DFT results

crystal & system & method & remark & A_iso(⁶⁷Zn) [MHz] & ⁶⁷Zn hyperfine coupling A_xx (smallest-magnitude principal value) [MHz] & intermediate-magnitude principal value of the ⁶⁷Zn hyperfine tensor [MHz] & ⁶⁷Zn hyperfine coupling A_zz (largest-magnitude principal value) [MHz] \\
\hline
amorphous In-Ga-Zn oxide (In:Ga:Zn = 1:2:1) & Zn atom (neighbours O at 1.94, 2.01, 2.05 and 2.19 Å; H at 1.78 Å; nearest metal Ga at 2.90 Å; 1.78 Å from the defect) at interstitial H (charge 0; as H on metal; nearest metals Zn at 1.8 Å, Ga at 2.2 Å, In at 3.2 Å, In at 3.3 Å and Ga at 3.3 Å) & HSE06 on r2SCAN geometries & a learned potential made the glass; the structure isn't a minimum in HSE06; the isotropic part lacks core polarization; this form is never the stable one in HSE06 & -46.3 & -32.4 & -48.3 & -58.3 \\
amorphous In-Ga-Zn-O (In:Ga:Zn = 1:3:2) & Zn atom (neighbours O at 1.88, 1.94, 1.95 and 2.36 Å; nearest metal Ga at 2.96 Å; 4.4 Å from the defect) at an O vacancy (charge +1; the missing O was bonded to 3 Ga; nearest metals Ga at 1.9 Å, Ga at 1.9 Å, Ga at 2.1 Å, Ga at 3.5 Å and Ga at 3.6 Å) & DFT-r2SCAN & not checked against measurements; a learned potential made the glass; the isotropic part lacks core polarization; this form is never the stable one in HSE06 & 19.5 & 18.5 & 19.4 & 20.6 \\
amorphous ternary oxide containing gallium and zinc in a mole ratio of 2 to 1 & Zn atom (neighbours O at 1.90, 1.94, 1.99 and 2.03 Å; nearest metal Ga at 3.04 Å; 2.77 Å from the defect) at interstitial H (charge 0; as H on metal; nearest metals Zn at 1.7 Å, Zn at 2.8 Å, Ga at 3.2 Å, Ga at 3.3 Å and Ga at 3.4 Å) & HSE06 on r2SCAN geometries & a learned potential made the glass; the isotropic part lacks core polarization; this form is never the stable one in HSE06 & -10.9 & -10.4 & -10.9 & -11.6 \\
amorphous ternary oxide containing indium and zinc in a mole ratio of 1 to 2 & Zn atom (neighbours O at 1.96, 2.00, 2.02 and 2.06 Å; H at 1.80 Å; nearest metal In at 3.01 Å; 1.8 Å from the defect) at interstitial H (charge 0; as H on metal; nearest metals Zn at 1.7 Å, Zn at 1.8 Å, Zn at 2.9 Å, In at 3.1 Å and Zn at 3.2 Å) & HSE06 on r2SCAN geometries & a learned potential made the glass; the isotropic part lacks core polarization; this form is never the stable one in HSE06 & -40.5 & -32.6 & -36.7 & -52.3 \\
amorphous In-Ga-Zn-O (In:Ga:Zn = 1:3:6) & Zn atom (neighbours O at 1.91, 1.93, 1.94 and 2.03 Å; H at 1.76 Å; nearest metal Zn at 2.98 Å; 1.76 Å from the defect) at interstitial H (charge 0; as H on metal; nearest metals Zn at 1.8 Å, Zn at 1.8 Å, Zn at 2.1 Å, Zn at 2.4 Å and Ga at 3.0 Å) & DFT-r2SCAN & a learned potential made the glass; the structure isn't a minimum in HSE06; the isotropic part lacks core polarization; this form is never the stable one in HSE06 & -43.2 & -22.5 & -51.5 & -55.6 \\
amorphous ternary oxide containing gallium and zinc in a mole ratio of 1 to 5 & Zn atom (neighbours O at 1.94, 1.96, 1.99 and 2.11 Å; nearest metal Zn at 2.89 Å; 3.43 Å from the defect) at interstitial H (charge 0; as H on metal; nearest metals Zn at 1.7 Å, Zn at 1.7 Å, Ga at 2.9 Å, Zn at 3.0 Å and Zn at 3.1 Å) & LAK on r2SCAN geometries & a learned potential made the glass; the structure isn't a minimum in HSE06; the isotropic part lacks core polarization; this form is never the stable one in HSE06 & -10.2 & -8.9 & -9.6 & -12.0 \\
a-InGaZnO4 at a low density of 5.53 g/cm³ & Zn atom (neighbours O at 1.94, 1.97, 2.04, 2.18 and 2.26 Å; nearest metal Zn at 2.81 Å; 4.53 Å from the defect) at an O vacancy (charge +1; the missing O was bonded to 1 In, 1 Ga and 1 Zn; nearest metals Ga at 1.9 Å, In at 2.1 Å, Zn at 2.7 Å, Zn at 2.8 Å and Zn at 3.4 Å) & HSE06 on r2SCAN geometries & not checked against measurements; a learned potential made the glass; it may ionize in a larger cell; the isotropic part lacks core polarization; this form is never the stable one in HSE06 & 23.7 & 22.7 & 23.0 & 25.4 \\
amorphous ternary oxide containing indium and zinc in a mole ratio of 1 to 3 & Zn atom (neighbours O at 1.93, 1.93, 1.99 and 2.04 Å; nearest metal Zn at 2.69 Å; 2.54 Å from the defect) at interstitial H (charge 0; as H on metal; nearest metals Zn at 1.7 Å, Zn at 2.1 Å, Zn at 2.5 Å, Zn at 2.8 Å and Zn at 3.1 Å) & HSE06 on r2SCAN geometries & a learned potential made the glass; the structure isn't a minimum in HSE06; the isotropic part lacks core polarization; this form is never the stable one in HSE06 & -9.2 & -8.3 & -9.3 & -10.0 \\
amorphous ternary oxide containing indium and zinc in a mole ratio of 1 to 5 & Zn atom (neighbours O at 1.94, 1.96, 1.96 and 2.14 Å; nearest metal Zn at 2.82 Å; 1.97 Å from the defect) at an O vacancy (charge +1; the missing O was bonded to 2 In and 2 Zn; nearest metals Zn at 2.0 Å, In at 2.3 Å, Zn at 2.5 Å, In at 2.9 Å and Zn at 3.3 Å) & HSE06 on r2SCAN geometries & not checked against measurements; a learned potential made the glass; it may ionize in a larger cell; the isotropic part lacks core polarization; this form is never the stable one in HSE06 & 59.9 & 56.0 & 58.2 & 65.6 \\
amorphous In-Ga-Zn-O (In:Ga:Zn = 1:1:4) & Zn atom (neighbours O at 1.88, 1.91 and 1.93 Å; nearest metal Zn at 2.87 Å; 2.27 Å from the defect) at an O vacancy (charge +1; the missing O was bonded to 4 Zn; nearest metals Zn at 1.9 Å, Zn at 2.1 Å, Zn at 2.3 Å, Zn at 3.1 Å and In at 3.5 Å) & HSE06 on r2SCAN geometries & not checked against measurements; a learned potential made the glass; the isotropic part lacks core polarization; this form is never the stable one in HSE06 & 12.8 & 8.2 & 11.8 & 18.5 \\
amorphous ternary oxide containing gallium and zinc in a mole ratio of 1 to 1 & Zn atom (neighbours O at 1.93, 1.97 and 1.99 Å; H at 1.80 Å; nearest metal Zn at 2.98 Å; 1.8 Å from the defect) at an O vacancy holding two H (charge +1; as two H on metals; the missing O was bonded to 2 Ga and 1 Zn; nearest metals Ga at 2.0 Å, Zn at 2.0 Å, Ga at 2.4 Å, Zn at 3.1 Å and Ga at 3.2 Å) & HSE06 on r2SCAN geometries & a learned potential made the glass; the structure isn't a minimum in HSE06; the isotropic part lacks core polarization; this form is never the stable one in HSE06 & 121 & 112 & 115 & 137 \\
amorphous In-Ga-Zn-O (In:Ga:Zn = 2:3:1) & Zn atom (neighbours O at 2.01, 2.03, 2.06 and 2.07 Å; H at 1.92 Å; nearest metal In at 3.19 Å; 1.92 Å from the defect) at an O vacancy holding one H (charge 0; as H on metal; the missing O was bonded to 1 In, 1 Ga and 1 Zn; nearest metals In at 1.9 Å, Zn at 2.1 Å, Ga at 2.3 Å, In at 3.3 Å and In at 3.4 Å) & HSE06 on r2SCAN geometries & not checked against measurements; a learned potential made the glass; it may ionize in a larger cell; the isotropic part lacks core polarization; this form is never the stable one in HSE06 & 22.1 & 19.6 & 20.8 & 26.0 \\
amorphous In-Ga-Zn oxide (In:Ga:Zn = 2:1:1) & Zn atom (neighbours O at 1.95, 1.95 and 2.14 Å; nearest metal In at 2.77 Å; 1.69 Å from the defect) with the most spin in its sphere at an O vacancy (charge +1; the missing O was bonded to 1 In, 1 Ga and 1 Zn; nearest metals Zn at 1.7 Å, Ga at 2.0 Å, In at 2.2 Å, Ga at 2.8 Å and Zn at 3.5 Å) & LAK on r2SCAN geometries & not checked against measurements; a learned potential made the glass; it may ionize in a larger cell; the isotropic part lacks core polarization; this form is never the stable one in HSE06 & 487 & 474 & 475 & 511 \\
amorphous In-Ga-Zn-O (In:Ga:Zn = 1:1:2) & Zn atom (neighbours O at 1.99, 2.08, 2.13 and 2.23 Å; H at 1.74 Å; nearest metal In at 3.02 Å; 1.74 Å from the defect) at an O vacancy holding one H (charge 0; as H on metal; the missing O was bonded to 1 In and 3 Zn; nearest metals Zn at 1.7 Å, In at 1.9 Å, Zn at 2.1 Å, Zn at 2.6 Å and Zn at 3.5 Å) & LAK on r2SCAN geometries & not checked against measurements; a learned potential made the glass; it may ionize in a larger cell; the isotropic part lacks core polarization; this form is never the stable one in HSE06 & 69.3 & 66.2 & 66.8 & 74.9 \\
amorphous In-Ga-Zn oxide (In:Ga:Zn = 3:1:1) & Zn atom (neighbours O at 2.03, 2.03, 2.04 and 2.09 Å; nearest metal Zn at 3.14 Å; 4.59 Å from the defect) at an O vacancy (charge +1; the missing O was bonded to 2 In and 1 Ga; nearest metals Ga at 1.8 Å, In at 2.0 Å, In at 2.9 Å, In at 3.3 Å and Zn at 3.3 Å) & DFT-r2SCAN & not checked against measurements; a learned potential made the glass; the isotropic part lacks core polarization; this form is never the stable one in HSE06 & 41.6 & 40.1 & 40.5 & 44.3 \\
amorphous In-Ga-Zn oxide (In:Ga:Zn = 5:1:6) & Zn atom (neighbours O at 1.95, 1.96 and 1.97 Å; H at 1.75 and 1.85 Å; nearest metal Zn at 3.01 Å; 1.75 Å from the defect) at an O vacancy holding two H (charge +1; as two H on metals; the missing O was bonded to 4 Zn; nearest metals Zn at 1.8 Å, Zn at 1.9 Å, Zn at 1.9 Å, Zn at 2.1 Å and Ga at 3.5 Å) & LAK on r2SCAN geometries & a learned potential made the glass; the structure isn't a minimum in HSE06; the isotropic part lacks core polarization; this form is never the stable one in HSE06 & -47.0 & -30.5 & -53.6 & -56.8 \\